Within BEEF-vdW on rescaled rev-vdW-DF2 geometries, subsurface N_i in RuAl(100) (Al termination) (1.4 N atoms/nm², most stable site 2.15 to 4.3 Å deep) (remark: the same calculation in rev-vdW-DF2 missed its lab check on pure metals) is found to have an absorption energy (N taken from gaseous NH3 minus 3/2 H2, negative if exothermic) of 1.57 eV and an energy relative to N on the surface of 1.26 eV.
Within optB88-vdW//r²SCAN+rVV10, the reaction [C5H4N]* + Mo(PhEt)2 → [C5H4N]Mo(PhEt)* + PhEt (Mo(PhEt)2 = bis(ethylbenzene)molybdenum) at a full inhibitor layer of pyridine (bound by pyridine → C5H4N* + ½ H2; 4.7 per nm²), less one molecule per cell, on clean (110) surface of tungsten (1.48 nm² cell) (remark: not checked against measurements; from a constrained structure, not a true saddle; the top may be a constrained point on the way into the layer) is found to have an activation barrier (from the adsorbed state) of 3.02 eV.
Within PBE0-D3(BJ), gaseous Al(CH3CH2CH2CH2)(CH3)2 (10 Pa in 100 Pa of N2) (remark: not checked against measurements) is found to have a log10 of the equilibrium fraction of formula units that are monomers (100 °C) of 0.0, a log10 of the equilibrium fraction of formula units that are monomers (200 °C) of 0.0, a log10 of the equilibrium fraction of formula units that are monomers (300 °C) of 0.0 and a log10 of the equilibrium fraction of formula units that are monomers (400 °C) of 0.0.
Within HSE06 on r²SCAN geometries, GaN:Te (P6_3mc, N_Te = 9.2×10²⁰ cm⁻³, substitutional on 2.08% of the N sublattice) (periodic array of neutral dopants, at the undoped r2SCAN lattice, no spin-orbit coupling) (remark: this method missed its lab check) is found to have an optical effective mass along c (undoped host with as many electrons in rigid bands) of 0.376 m_e and an optical effective mass perpendicular to c (undoped host with as many electrons in rigid bands) of 0.423 m_e.
Within B2GP-PLYP-D3(BJ)//ωB97X-D3(BJ), the gas-phase dissociative ionization e⁻ + Ni(CO)3(NMe3) → Ni(CO)3⁺ + NMe3 + 2 e⁻ (remark: not checked against measurements; the double hybrid and the other functionals disagree) is found to have a thermochemical threshold energy at 0 K of 10.82 eV.
a freestanding HfO2 membrane with (011) faces and 10 cation layers, derived from the monoclinic P21/c polymorph (bare) was studied in r²SCAN+rVV10 (remark: the same calculation in HSE06 missed its lab check; the k-mesh can miss a band edge), where its ionisation energy (from the bulk band edge, mean of both faces) equals 6.36 eV.
Si2H6* → SiH3SiH2* + H* on Mo(110) precovered with 10.7 F/nm² (1.12 nm² cell) was studied in harmonic transition-state theory on rev-vdW-DF2 (remark: this method missed its lab check on clean surfaces' barriers; the layer rearranges into a higher form than its reference, and a lower one may exist; an adsorbed state may be short-lived; it may split as it lands; the layer has a lower arrangement that the search missed), where its log10 of the forward rate constant in s⁻¹ (200 °C) equals 11.4, its log10 of the forward rate constant in s⁻¹ (300 °C) equals 11.6 and its log10 of the forward rate constant in s⁻¹ (400 °C) equals 11.6.
Within r²SCAN molecular dynamics, a primary knock-on nitrogen atom in trisilicon tetranitride (β-Si3N4 structure, on a threefold axis, bonded to 3 Si, 182-atom cell at 0 K, kicked along [-0.73 0.22 0.51 1], 40° from pointing at a bonded neighbour, on a line that passes 0.4 Å from the Si atom 4.3 Å ahead, one trajectory after a recoil of 15.7 eV) is found to have a potential energy over the perfect crystal's (at 2.29 fs) of 1.93 eV, a potential energy over the perfect crystal's (at 3.83 fs) of 4.74 eV, a potential energy over the perfect crystal's (at 5.43 fs) of 6.91 eV, a potential energy over the perfect crystal's (at 8.21 fs) of 6.82 eV, a potential energy over the perfect crystal's (at 11.55 fs) of 8.08 eV and a potential energy over the perfect crystal's (at 18.08 fs) of 11.16 eV.
wurtzite-type ZnO containing Sn at 4.17% of cation sites and charge-balancing cation vacancies at 4.17% of cation sites (stress-free, one quasi-random Zn44Sn2O48 cell, single domain) was studied in PBEsol (remark: not checked against measurements; the gap is narrow, which makes responses unsure), where its elastic constant C11 equals 177 GPa, its elastic constant C12 equals 108 GPa, its elastic constant C13 equals 89 GPa, its elastic constant C33 equals 154 GPa and its elastic constant C44 equals 35 GPa.
Within ωB97M-V//ωB97X-D3(BJ), gaseous BH(NMe2) (name: (dimethylamido)hydridoboron) (remark: not checked against measurements; the ion is at best metastable) is found to have an adiabatic electron affinity of -0.04 eV and an anion vertical detachment energy of 0.20 eV.
Within scalar-relativistic LDA, a pair of neutral P and Pd atoms in vacuum (lowest electronic state found, relative to the separate atoms) (remark: not checked against measurements) is found to have an interaction energy (2 Å apart) of -3.377 eV.
C6H5O⁻ binding to [Al(H2O)6]³⁺ in water (giving [Al(C6H5O)(H2O)5]²⁺ + H2O) (ligand, in any protonation state: phenolate) was studied in ωB97M-V/C-PCM//B3LYP-D4 with no outer waters (remark: the same calculation in ωB97M-V/SMD missed its lab check), where its log10 of the binding constant at 25 °C equals 23.9.